With r²SCAN+U, we obtain for perovskite GdNiO₃ (space group Pnma) an energy of formation of -2.45 eV per atom.
With r²SCAN+rVV10, we obtain for K3Bi2InS6 (space group R3m) a density of 4.30 g/cm³, an energy above competing phases of 98 meV/atom and a cohesive energy of 3.34 eV/atom.